[r²SCAN] intermetallic IrRhPt₄Al₆ in I4/mmm (remark: without LO-TO splitting): top zone-centre optical mode = 367 cm-1
[HSE] Ga₂Al₂Te₃Se₃ in Cm: computed lowest direct bandgap = 1.572 eV
[r²SCAN] LaAlSeS in Pm: D_calc = 4.927 g/cm3, mean NN distance = 2.589 Å, cell parameter a = 5.930 Å, unit-cell parameter b = 4.083 Å, c-axis lattice parameter = 8.225 Å, β angle of the conventional unit cell = 110.4 deg
[optB88-vdW] Mo₂S₂SeTe in P3m1: ΔE_f = -0.5 eV/atom
[GGA-PBEsol] CaScS2 in P4/mmm: lowest optical phonon frequency at Γ (imaginary shown as negative) = 132.9 cm-1, ab-plane electron-phonon resistivity at 300 K = 35.24 μΩ cm, c-axis resistivity due to electron-phonon scattering at 300 K = 21.45 μΩ cm, λ = 0.473, electron mean free path at 300 K = 6.080 nm
[G0W0+BSE] RbIO3 in Pmn21: median of the optical transition energies = 7.887 eV
[GAM] Mn₄STe₃ in R3m (remark: not the ground state): computed energy gap = 0.3 eV
[HSE] CaInGeH in P3m1: computed lowest direct bandgap = 1.543 eV
[r²SCAN+rVV10] chromium selenide CrSe₂ in Cmcm: atomic volume = 20 Å³/atom
[r²SCAN-L] intermetallic CaLi₂In in Fm3̄m: ΔE_f = -0.3 eV/atom
[r²SCAN+SOC] intermetallic V₃Ag₂ in I4/mmm: density of states N(E) averaged over approximately E_F ± 0.2 eV = 0.738 states/eV per atom
[r²SCAN] barium ruthenium nitride BaRuN in P4₂/mmc: density of states N(E) averaged over approximately E_F ± 0.2 eV = 0.418 states/eV per atom